Relaxed structures from a DFT study of the ligand transfer F* + BCl3 → Cl* + BFCl2, which hands Cl to a top Zn atom (originally bonded to 5 F) on ZnF2(110)

They can include metastable forms and reference structures, such as a clean host or a free molecule. Learned potentials proposed many of the starting structures, and made any amorphous part.

A slab (BCl3F96Zn48), relaxed in r2SCAN+rVV10 with the first 40 atoms held:
148
Lattice="13.2354 0 0 6.6177 12.4841 0 0 0 25" pbc="T T F"
F 0.038 0 6
F 6.654 0 6
F 6.655 3.121 6
F 13.273 3.121 6
F 6.655 6.242 6
F 13.272 6.242 6
F 6.656 9.364 6
F 13.272 9.363 6
F 4.474 1.561 6.997
F 11.092 1.561 6.997
F 4.474 4.682 6.997
F 11.091 4.682 6.997
F 4.474 7.803 6.997
F 11.091 7.803 6.997
F 11.091 10.924 6.997
F 17.709 10.924 6.997
Zn 6.56 1.561 7.133
Zn 13.178 1.561 7.133
Zn 6.56 4.682 7.133
Zn 13.178 4.682 7.133
Zn 6.56 7.803 7.133
Zn 13.178 7.803 7.133
Zn 6.56 10.924 7.133
Zn 13.178 10.924 7.133
F 2.024 1.561 7.246
F 8.642 1.561 7.245
F 8.642 4.682 7.246
F 15.259 4.682 7.246
F 8.642 7.803 7.246
F 15.259 7.803 7.245
F 8.642 10.924 7.246
F 15.259 10.924 7.246
Zn 3.267 0 7.311
Zn 9.885 0 7.311
Zn 3.267 3.121 7.311
Zn 9.884 3.121 7.311
Zn 9.884 6.242 7.311
Zn 16.502 6.242 7.311
Zn 9.884 9.363 7.311
Zn 16.502 9.363 7.311
F 6.453 3.117 8.549
F 13.079 12.469 8.55
F 13.076 0.002 8.556
F 13.079 3.126 8.559
F 6.457 6.247 8.554
F 13.094 6.254 8.564
F 6.457 9.366 8.558
F 13.09 9.362 8.568
F 3.398 3.125 9.261
F 10.04 3.115 9.256
F 3.373 6.248 9.269
F 10.043 6.281 9.264
F 10.036 9.362 9.288
F 16.606 9.36 9.268
F 10.037 12.453 9.269
F 16.617 12.478 9.267
F 1.319 1.56 10.425
F 7.942 1.57 10.402
F 7.934 4.682 10.401
F 14.56 4.678 10.441
F 7.938 10.92 10.45
Zn 6.613 0.015 10.52
Zn 3.307 1.557 10.537
Zn 6.618 3.13 10.55
Zn 9.926 4.685 10.518
F 7.939 7.814 10.458
F 14.542 7.817 10.525
F 14.542 10.901 10.498
F 5.297 1.573 10.647
Zn 9.925 1.556 10.563
Zn 13.235 3.115 10.561
Zn 3.311 4.682 10.567
Zn 6.623 6.247 10.552
Zn 13.236 6.228 10.556
Zn 9.927 7.829 10.634
Zn 16.544 7.801 10.564
Zn 6.612 9.366 10.557
Zn 13.223 9.361 10.572
Zn 9.925 10.907 10.619
Zn 16.541 10.922 10.561
Zn 6.62 12.481 10.555
F 11.911 1.557 10.676
F 5.292 4.686 10.657
F 11.921 4.679 10.671
F 5.29 7.8 10.655
F 11.937 7.807 10.726
F 11.933 10.91 10.726
F 18.523 10.93 10.656
F 3.219 0.031 11.842
F 3.228 3.117 11.848
F 9.815 3.123 11.827
F 9.806 6.201 11.813
F 16.455 6.247 11.865
F 9.839 9.383 11.936
F 16.474 9.364 11.859
F 16.436 12.475 11.862
F 6.8 0.089 12.495
F 6.726 6.231 12.548
F 6.777 3.149 12.551
F 13.405 3.106 12.562
F 13.444 6.163 12.576
F 6.688 9.368 12.555
F 6.756 12.478 12.551
F 13.399 9.37 12.713
F 11.285 7.748 13.572
Zn 3.362 0.014 13.804
F 11.221 1.543 13.848
Zn 3.38 3.121 13.802
Zn 9.991 3.116 13.779
F 11.244 4.654 13.784
Zn 3.341 6.245 13.819
Zn 10.007 6.229 13.77
Zn 16.614 9.367 13.808
F 11.272 10.989 13.76
Zn 13.288 11.055 13.846
Zn 16.57 12.48 13.82
F 4.624 1.566 13.893
F 4.598 4.691 13.887
F 8.747 7.727 13.938
Zn 13.27 7.729 13.882
F 4.57 7.792 13.939
F 17.811 10.936 13.933
Zn 13.303 1.519 13.978
Zn 6.698 1.637 13.981
Zn 13.303 4.613 14.017
Zn 6.695 4.716 13.994
Zn 6.694 7.801 13.975
Zn 9.995 9.353 13.981
Zn 6.698 10.913 13.991
F 8.765 10.969 14.038
F 2.158 1.577 14.108
F 8.781 1.577 14.104
F 8.791 4.676 14.12
F 15.384 4.674 14.107
F 15.329 7.845 14.078
F 15.337 10.886 14.102
F 6.746 0.046 15.056
F 13.194 3.053 15.137
F 6.6 3.168 15.134
F 6.59 6.262 15.129
F 6.635 9.351 15.115
F 19.828 12.462 15.127
F 12.91 9.531 15.357
Cl 13.14 6.286 15.621
Cl 10.375 8.924 16.228
B 12.136 9.781 16.582
F 11.879 11.087 16.689
Cl 12.911 8.981 17.981

A slab (BCl3F96Zn48), relaxed in r2SCAN+rVV10 with the first 40 atoms held:
148
Lattice="13.2354 0 0 6.6177 12.4841 0 0 0 25" pbc="T T F"
F 0.038 0 6
F 6.654 0 6
F 6.655 3.121 6
F 13.273 3.121 6
F 6.655 6.242 6
F 13.272 6.242 6
F 6.656 9.364 6
F 13.272 9.363 6
F 4.474 1.561 6.997
F 11.092 1.561 6.997
F 4.474 4.682 6.997
F 11.091 4.682 6.997
F 4.474 7.803 6.997
F 11.091 7.803 6.997
F 11.091 10.924 6.997
F 17.709 10.924 6.997
Zn 6.56 1.561 7.133
Zn 13.178 1.561 7.133
Zn 6.56 4.682 7.133
Zn 13.178 4.682 7.133
Zn 6.56 7.803 7.133
Zn 13.178 7.803 7.133
Zn 6.56 10.924 7.133
Zn 13.178 10.924 7.133
F 2.024 1.561 7.246
F 8.642 1.561 7.245
F 8.642 4.682 7.246
F 15.259 4.682 7.246
F 8.642 7.803 7.246
F 15.259 7.803 7.245
F 8.642 10.924 7.246
F 15.259 10.924 7.246
Zn 3.267 0 7.311
Zn 9.885 0 7.311
Zn 3.267 3.121 7.311
Zn 9.884 3.121 7.311
Zn 9.884 6.242 7.311
Zn 16.502 6.242 7.311
Zn 9.884 9.363 7.311
Zn 16.502 9.363 7.311
F 13.053 0.004 8.548
F 13.052 12.481 8.546
F 6.456 3.135 8.551
F 13.085 3.128 8.555
F 6.451 6.242 8.559
F 13.085 6.241 8.56
F 6.459 9.35 8.552
F 13.084 9.355 8.554
F 3.432 0.014 9.255
F 10.026 3.145 9.264
F 3.416 3.162 9.272
F 3.42 6.243 9.293
F 10.019 6.242 9.281
F 10.026 9.338 9.264
F 16.654 9.319 9.27
F 16.67 12.473 9.254
F 7.932 1.532 10.361
F 1.324 1.553 10.391
F 14.559 10.933 10.385
F 7.934 10.954 10.361
Zn 13.225 0.008 10.549
Zn 9.921 1.55 10.528
Zn 3.311 1.578 10.54
Zn 6.639 3.109 10.525
Zn 13.253 3.119 10.542
F 7.932 4.71 10.469
F 14.567 4.702 10.472
F 7.933 7.773 10.472
F 14.568 7.779 10.474
Zn 6.642 9.375 10.527
Zn 13.255 9.365 10.54
Zn 9.922 10.936 10.527
Zn 16.547 10.907 10.533
Zn 13.224 12.476 10.546
Zn 3.324 4.709 10.626
Zn 9.938 4.692 10.605
Zn 6.618 6.242 10.557
Zn 13.241 6.241 10.561
Zn 9.939 7.792 10.607
Zn 16.561 7.773 10.633
F 5.301 1.568 10.671
F 11.911 1.572 10.678
F 5.326 4.691 10.735
F 11.932 4.682 10.68
F 5.328 7.794 10.733
F 11.933 7.801 10.679
F 11.911 10.912 10.674
F 18.538 10.915 10.674
F 3.206 0.013 11.834
F 3.205 3.108 11.849
F 9.701 3.077 11.807
F 9.703 9.409 11.806
F 16.429 9.381 11.839
F 16.443 12.47 11.83
F 9.839 6.241 11.906
F 16.498 6.236 11.967
F 6.779 0.001 12.547
F 6.856 3.063 12.51
F 13.476 3.067 12.528
F 6.873 9.424 12.514
F 13.469 9.419 12.523
F 13.395 6.239 12.623
F 6.78 12.482 12.55
F 6.806 6.238 12.697
F 11.241 4.484 13.468
F 11.236 7.996 13.463
F 4.686 7.889 13.712
Zn 3.384 0.021 13.787
F 11.209 1.553 13.824
Zn 3.33 3.136 13.805
Zn 9.893 3.089 13.759
F 4.681 4.6 13.789
Zn 16.57 9.348 13.796
Zn 9.891 9.393 13.758
F 11.205 10.932 13.819
Zn 16.622 12.46 13.783
F 4.615 1.591 13.866
Zn 6.755 4.595 13.857
Zn 13.269 4.621 13.91
Zn 10.289 6.241 13.879
Zn 6.751 7.884 13.855
Zn 13.264 7.863 13.905
F 17.851 10.896 13.86
Zn 6.682 1.525 13.987
Zn 13.292 1.549 13.974
Zn 3.451 6.248 14.005
F 15.332 7.815 14.048
Zn 13.292 10.933 13.97
Zn 6.681 10.952 13.991
F 8.763 1.511 14.123
F 2.156 1.553 14.132
F 15.341 4.68 14.074
F 15.391 10.927 14.129
F 8.759 10.965 14.138
F 8.838 4.756 14.169
F 8.831 7.729 14.17
F 13.165 0.01 15.129
F 6.727 3.128 15.067
F 13.2 3.114 15.1
F 6.678 9.343 15.072
F 13.178 9.37 15.094
F 13.164 12.469 15.127
F 6.4 6.234 15.288
Cl 12.336 6.243 15.442
Cl 3.834 6.407 16.292
B 5.795 6.129 16.63
F 5.925 4.879 17.063
Cl 6.386 7.444 17.681
